DD-PBE0 on HSE06 geometries gives the complex formed by substitutional Mg on the Al site and H at an interstitial site in wurtzite AlN (P63mc) (charge +1, spin 1/2, about Cs symmetry, nucleus: N with 3 Al at 1.85 to 1.88 Å and 1 Mg at 1.98 Å, 3.29 Å from the atom with the most spin, mean of 2 alike) an isotropic ¹⁴N hyperfine coupling a of 2.44 MHz, an axial ¹⁴N hyperfine coupling b (A∥ = a + 2b) of 3.24 MHz, a quadrupole coupling eQVzz/h of ¹⁴N of 0.52 MHz and a net spin on the atom (in its Voronoi cell) of 0.061 electrons.